Sc2Te3 (scandium(III) telluride) [R-3]; DFT-PBEsol (remark: without LO-TO splitting); highest phonon wavenumber at q = 0 (without LO–TO splitting): 277 cm-1
AsGa2In3Sb4 [Cm]; MACE-MPA-0+D3(BJ) (machine-learned potential) (remark: without LO-TO splitting); highest phonon wavenumber at q = 0 (without LO–TO splitting): 233 cm-1
AsLa2P [P4/mmm]; PET-OMat-S (machine-learned potential) (remark: without LO-TO splitting); highest phonon wavenumber at q = 0 (without LO–TO splitting): 180 cm-1
ZrTi2V2N5 [I4/mmm]; PET-OMat-S (machine-learned potential) (remark: without LO-TO splitting); highest phonon wavenumber at q = 0 (without LO–TO splitting): 612 cm-1
MnRhTe [F-43m]; DFT-PBEsol (remark: without LO-TO splitting); highest phonon wavenumber at q = 0 (without LO–TO splitting): 207 cm-1
Bi2GaZr6 [P-62m]; PET-OMat-S (machine-learned potential) (remark: without LO-TO splitting); highest phonon wavenumber at q = 0 (without LO–TO splitting): 270 cm-1
CuGeZr [P4/nmm]; DFT-PBEsol (remark: without LO-TO splitting); highest phonon wavenumber at q = 0 (without LO–TO splitting): 256 cm-1
Ag3SiTe4 [I-42m]; DFT-PBEsol (remark: without LO-TO splitting); highest phonon wavenumber at q = 0 (without LO–TO splitting): 325 cm-1
Cd2In2O5 [R3m]; DFT-PBEsol (remark: without LO-TO splitting); highest phonon wavenumber at q = 0 (without LO–TO splitting): 582 cm-1
Nb4Si3W [I4/mcm]; PET-OMat-S (machine-learned potential) (remark: without LO-TO splitting); highest phonon wavenumber at q = 0 (without LO–TO splitting): 412 cm-1
Ba2PdAu6Si [R-3m]; DFT-PBEsol (remark: without LO-TO splitting); highest phonon wavenumber at q = 0 (without LO–TO splitting): 388 cm-1
S2SiTe3Y6 [C2/m]; DFT-PBEsol (remark: without LO-TO splitting); highest phonon wavenumber at q = 0 (without LO–TO splitting): 339 cm-1
Al5Fe2Ti [I4/mmm]; EAM (force field) (remark: without LO-TO splitting); highest phonon wavenumber at q = 0 (without LO–TO splitting): 295 cm-1
MgZn4O5 [Immm]; SevenNet-l3i5 (machine-learned potential) (remark: without LO-TO splitting); highest phonon wavenumber at q = 0 (without LO–TO splitting): 501 cm-1
FrAt (francium astatide) [Pm-3m]; PET-MAD-S 1.6 (machine-learned potential) (remark: without LO-TO splitting); highest phonon wavenumber at q = 0 (without LO–TO splitting): 32 cm-1
HfNiSi3 [Cmmm]; PET-OMat-S (machine-learned potential) (remark: without LO-TO splitting); highest phonon wavenumber at q = 0 (without LO–TO splitting): 517 cm-1
GeMgPdPt [F-43m]; DFT-PBEsol (remark: without LO-TO splitting); highest phonon wavenumber at q = 0 (without LO–TO splitting): 284 cm-1
N3Sc2Y [Pmmn]; DFT-PBEsol (remark: without LO-TO splitting); highest phonon wavenumber at q = 0 (without LO–TO splitting): 617 cm-1
Al2Ga3N3P2 [R3m]; DFT-PBEsol (remark: without LO-TO splitting); highest phonon wavenumber at q = 0 (without LO–TO splitting): 692 cm-1
Ag5Al4 [I4/mmm]; DFT-PBEsol (remark: without LO-TO splitting); highest phonon wavenumber at q = 0 (without LO–TO splitting): 286 cm-1
ZrCoC [P-62m]; DFT-PBEsol (remark: without LO-TO splitting); highest phonon wavenumber at q = 0 (without LO–TO splitting): 500 cm-1
MnFe3Co [Cm]; MEAM (force field) (remark: without LO-TO splitting); highest phonon wavenumber at q = 0 (without LO–TO splitting): 279 cm-1
NbSi4Ti [F222]; PET-OMAD-S (machine-learned potential) (remark: without LO-TO splitting); highest phonon wavenumber at q = 0 (without LO–TO splitting): 410 cm-1
Ni2RuW [I4/mmm]; DFT-PBEsol (remark: without LO-TO splitting); highest phonon wavenumber at q = 0 (without LO–TO splitting): 245 cm-1